Calculated properties

LDA on r2SCAN+rVV10 geometries gives a freestanding anatase (I41/amd) TiO₂ (101) slab with 6 cation layers (2×1 cell, bare faces, 1 zinc in place of titanium and 1 oxygen vacancy per 39 Å² cell, dopants in the middle layers) (remark: not checked against measurements) a solution energy (taking up wurtzite ZnO and giving off rutile TiO2) of 1.896 eV per Zn and a magnitude of the doping-induced change in the vacuum-level step of 0.06 eV.